When SrCaSn2 (P4/mmm) is calculated with r2SCAN, the dip position in the reflection spectrum is 470 nm and the reflectivity at the dip is 40 %.
We ran r2SCAN on MnCoRhSb (F-43m) and found that its dip position in the reflection spectrum is 430 nm and its reflectivity at the dip is 42 %.
When Sc4PtCu2Zn (R-3m) is calculated with r2SCAN, the dip position in the reflection spectrum is 400 nm and the reflectivity at the dip is 32 %.
We ran r2SCAN on CaPd4Cu2 (I4/mmm) and found that its dip position in the reflection spectrum is 400 nm and its reflectivity at the dip is 44 %.
When TiTaAlC (P-3m1) is calculated with r2SCAN, the dip position in the reflection spectrum is 500 nm and the reflectivity at the dip is 41 %.
We ran r2SCAN on pyrochlore Eu2Ir2O7 and found that its dip position in the reflection spectrum is 670 nm and its reflectivity at the dip is 1 %.
We ran r2SCAN on Hf2Rh4Pd2B (I4/mmm) and found that its dip position in the reflection spectrum is 540 nm and its reflectivity at the dip is 52 %.
We ran r2SCAN on Tm3Ni6Si2 (Im-3m) and found that its dip position in the reflection spectrum is 400 nm and its reflectivity at the dip is 42 %.
We ran r2SCAN on Sr3Ru4Ga4 (I-43m) and found that its dip position in the reflection spectrum is 470 nm and its reflectivity at the dip is 35 %.
We ran r2SCAN on Sc2Cu2Ag (P4/mbm) and found that its dip position in the reflection spectrum is 550 nm and its reflectivity at the dip is 41 %.
We ran r2SCAN on La2Pt3Zn (Fmmm) and found that its dip position in the reflection spectrum is 670 nm and its reflectivity at the dip is 43 %.
When AgCuSn2Te4 (Fmm2) is calculated with r2SCAN+rVV10, the dip position in the reflection spectrum is 550 nm and the reflectivity at the dip is 34 %.
When HfMnPt2 (P4/mmm) is calculated with r2SCAN, the dip position in the reflection spectrum is 410 nm and the reflectivity at the dip is 36 %.
We ran r2SCAN on CaY2Au6 (P6/mmm) and found that its dip position in the reflection spectrum is 390 nm and its reflectivity at the dip is 27 %.
We ran r2SCAN on SrNiGe2Si (I4mm) and found that its dip position in the reflection spectrum is 600 nm and its reflectivity at the dip is 48 %.
We ran r2SCAN on SrYSi3 (Cmcm) and found that its dip position in the reflection spectrum is 510 nm and its reflectivity at the dip is 32 %.
When SrCu2As2 (P4/nmm) is calculated with r2SCAN, the dip position in the reflection spectrum is 570 nm and the reflectivity at the dip is 27 %.
We ran r2SCAN on ZrTa2N4 (Cmcm) and found that its dip position in the reflection spectrum is 460 nm and its reflectivity at the dip is 21 %.
We ran r2SCAN on YMgAl (Imma) and found that its dip position in the reflection spectrum is 430 nm and its reflectivity at the dip is 50 %.
We ran r2SCAN on Sc8P3Te4S (R-3m) and found that its dip position in the reflection spectrum is 460 nm and its reflectivity at the dip is 29 %.
When La3Y5Se8 (R-3m) is calculated with r2SCAN+rVV10, the dip position in the reflection spectrum is 400 nm and the reflectivity at the dip is 6 %.
We ran r2SCAN on HfNiIrZn (I-4m2) and found that its dip position in the reflection spectrum is 420 nm and its reflectivity at the dip is 43 %.
When La2Ni3AuSn4 (P-4m2) is calculated with r2SCAN, the dip position in the reflection spectrum is 410 nm and the reflectivity at the dip is 38 %.
When V9Mn2 (C2/m) is calculated with r2SCAN, the dip position in the reflection spectrum is 420 nm and the reflectivity at the dip is 56 %.
We ran r2SCAN+rVV10 on La4ON2 (R-3m) and found that its dip position in the reflection spectrum is 500 nm and its reflectivity at the dip is 12 %.
When LaSc2Cu9 (P63/mmc) is calculated with r2SCAN, the dip position in the reflection spectrum is 450 nm and the reflectivity at the dip is 43 %.
We ran r2SCAN on YZnSi (P6_3/mmc) and found that its dip position in the reflection spectrum is 400 nm and its reflectivity at the dip is 38 %.
When ScTiNi (Pnma) is calculated with r2SCAN, the dip position in the reflection spectrum is 440 nm and the reflectivity at the dip is 45 %.
When CaYIn (P6_3/mmc) is calculated with r2SCAN, the dip position in the reflection spectrum is 700 nm and the reflectivity at the dip is 58 %.
When Nb4InGaB2 (P-6m2) is calculated with r2SCAN, the dip position in the reflection spectrum is 520 nm and the reflectivity at the dip is 44 %.
When Hf2Ru3Sn (P4/mmm) is calculated with r2SCAN, the dip position in the reflection spectrum is 570 nm and the reflectivity at the dip is 46 %.
When BaLaSn3 (Cmcm) is calculated with r2SCAN, the dip position in the reflection spectrum is 600 nm and the reflectivity at the dip is 43 %.